Simulation summary

[PET-MAD] Ir₃CeB [Cm, #8], (001)-oriented surface: MLIP molecular adsorption energy of N₂ (MLIP-relaxed structures) = -1.32 eV